crystal; symmetry; system; theory; result
Ga4Al3Sb7; R3; Cd substituting for Ga (site 2 of 2), 1 in 8; r²SCAN; substitution energy E_sub 0.81 eV
BaCaGe2Zn2; P-3m1; neutral Ca(Ba), 24-atom cell; r²SCAN; "average outward relaxation of the first-neighbor shell around the defect -0.059 Å; maximum host-atom displacement Δr_max 0.075 Å"